DFT results

Formula, Symmetry, System, Method, Remark, Result
trigonal HfSSe, P3m1, "(0001) plane strained biaxially by +1%, remaining dimensions unchanged", PBE+D3(BJ), -, E_strain 2.080 meV per atom; mean biaxial stress (tension positive) 1.523 GPa
Sn2PtS5Se, Cm, +1% biaxial strain in the (100) plane, SevenNet-0+D3(BJ) (machine-learned potential), -, E_strain 0.926 meV per atom; mean biaxial stress (tension positive) 0.698 GPa
trigonal CdZnSSe, P3m1, biaxially strained by +1.5% in the (0001) plane, Stillinger-Weber (force field), -, E_strain 4.546 meV per atom; mean biaxial stress (tension positive) 2.035 GPa
cubic boron phosphide, -, biaxially strained by +0.8% in the (001) plane, PET-MAD-S 1.6 (machine-learned potential), -, E_strain 1.594 meV per atom; mean biaxial stress (tension positive) 2.807 GPa
gallium(II) telluride, -, "atomically thin sheet, in-plane strain: +0.75%, biaxial", PET-OMat-S (machine-learned potential), -, E_strain 0.890 meV per atom; mean in-plane stress (σ_xx + σ_yy)/2 (negative in compression) 0.502 N/m
cubic K2TaNbO6, Fm-3m, biaxially strained by -2.4% in the (001) plane, PBE, -, E_strain 22.98 meV per atom; mean biaxial stress (tension positive) -12.24 GPa
Ba3SnO4, -, "atomically thin sheet, uniaxial strain of +1% parallel to the shortest primitive vector", PBEsol, -, E_strain 0.227 meV per atom; uniaxial stress (tension positive) 0.260 N/m
BaSiO3, Amm2, +2% biaxial strain in the (001) plane, PBEsol, doubtful, E_strain 7.526 meV per atom
Na2PtO3, Fddd, -1% biaxial strain in the (001) plane, PET-MAD-S 1.6 (machine-learned potential), -, E_strain 1.458 meV per atom; mean biaxial stress (tension positive) -2.127 GPa
CdO, F-43m, +1.5% biaxial strain in the (001) plane, WC, -, E_strain 0.669 meV per atom; mean biaxial stress (tension positive) 0.455 GPa
tetragonal Na2Mn2AsSb, P4mm, "(001) plane strained biaxially by -2.25%, remaining dimensions unchanged", PET-OMat-S (machine-learned potential), doubtful: it relaxed to a cell whose proportions differ from the given one's by over 8%, E_strain 6.421 meV per atom; mean biaxial stress (tension positive) -2.244 GPa
hexagonal ordered Sn0.25Ge0.75, P-6m2, "(0001) plane strained biaxially by +2%, remaining dimensions unchanged", PET-MAD-S 1.6+D3(BJ) (machine-learned potential), -, E_strain 8.015 meV per atom; mean biaxial stress (tension positive) 2.387 GPa
rhombohedral CdCrSe2, R3m, [11-20] axis strained uniaxially by +1%, SevenNet-0 (machine-learned potential), -, E_strain 0.180 meV per atom; uniaxial stress (tension positive) 0.205 GPa
monoclinic LiAg3Cl4, C2/m, biaxially strained by +1.5% in the (001) plane, PET-MAD-S 1.6 (machine-learned potential), -, E_strain 1.452 meV per atom; mean biaxial stress (tension positive) 0.745 GPa
24R-silicon carbide, -, shear strain of +1.2% between the [0001] and [1-100] directions, SevenNet-0+D3(BJ) (machine-learned potential), -, E_strain 0.493 meV per atom; shearing stress (τ) 1.281 GPa
WS2, -, "sheet, +1% biaxial strain in its plane", r2SCAN, -, E_strain 3.135 meV per atom; mean in-plane stress (σ_xx + σ_yy)/2 (negative in compression) 1.849 N/m
orthorhombic Mo2Pt3Pd, Pmm2, biaxially strained by -1% in the (001) plane, EAM (force field), -, E_strain 2.543 meV per atom; mean biaxial stress (tension positive) -2.656 GPa
rock-salt europium(II) sulfide, -, [111] axis strained uniaxially by +0.8%, PET-OMat-S (machine-learned potential), -, E_strain 0.333 meV per atom; uniaxial stress (tension positive) 0.543 GPa
monoclinic ordered Rb0.4K0.6Cl, C2/m, biaxially strained by -1.2% in the (010) plane, PBEsol, -, E_strain 1.574 meV per atom; mean biaxial stress (tension positive) -0.515 GPa
rhombohedral Bi3Sb5, R3m, biaxially strained by -1.5% in the (0001) plane, MACE-MPA-0+D3(BJ) (machine-learned potential), -, E_strain 2.231 meV per atom; mean biaxial stress (tension positive) -0.750 GPa
monoclinic ordered Hf0.5Ti0.5O2, P2/c, "uniaxial ε_[001] = +1%, ε_⊥ = 0", PBE, -, E_strain 1.034 meV per atom; uniaxial stress (tension positive) 3.228 GPa
In5AlP4As2, Cm, +1% biaxial strain in the (001) plane, PET-MAD-S 1.6 (machine-learned potential), -, E_strain 2.150 meV per atom; mean biaxial stress (tension positive) 1.309 GPa
tetragonal SrIn2Ag, P4/mmm, [100] axis strained uniaxially by -1.5%, PET-OMat-S (machine-learned potential), -, E_strain 0.596 meV per atom; uniaxial stress (tension positive) -0.500 GPa
monoclinic GeSi2O6, C2, "(001) plane strained biaxially by +3%, remaining dimensions unchanged", rigid-ion Morse (force field), -, E_strain 5.467 meV per atom; mean biaxial stress (tension positive) 1.997 GPa
rhombohedral BaPbTeSe, R3m, "uniaxial ε_[0001] = +1%, ε_⊥ = 0", PBE, -, E_strain 0.546 meV per atom; uniaxial stress (tension positive) 0.524 GPa
tetragonal ordered AlP0.5Sb0.5, P-4m2, shear strain of +3.6% between the [110] and [001] directions, PBE+D3(BJ), -, E_strain 4.552 meV per atom; shearing stress (τ) 1.670 GPa
tetragonal Zr2GeSiO8, I-4, "uniaxial ε_[110] = +2.4%, ε_⊥ = 0", MACE-MPA-0+D3(BJ) (machine-learned potential), -, E_strain 6.872 meV per atom; uniaxial stress (tension positive) 8.649 GPa
trigonal Cu2ZrP2, P-3m1, [0001] axis strained uniaxially by -2.4%, PET-OMAD-S (machine-learned potential), -, E_strain 5.077 meV per atom; uniaxial stress (tension positive) -4.574 GPa
monoclinic Ta3VO8, P2/m, biaxially strained by -2% in the (001) plane, r2SCAN, doubtful, E_strain 6.608 meV per atom
CdHgS2, P-4m2, "-2.25% biaxial strain in the (001) plane, other dimensions held", MACE-MPA-0 (machine-learned potential), -, E_strain 9.422 meV per atom; mean biaxial stress (tension positive) -2.642 GPa
monoclinic ordered CoGe0.5Si0.5, P2_1, shear strain of +1.5% between the [001] and [010] directions, PET-OMat-S (machine-learned potential), -, E_strain 0.826 meV per atom; shearing stress (τ) 1.499 GPa
rhombohedral PtAgCu2, R-3m, [0001] axis strained uniaxially by +1.6%, PET-OMAD-S (machine-learned potential), -, E_strain 1.997 meV per atom; uniaxial stress (tension positive) 2.928 GPa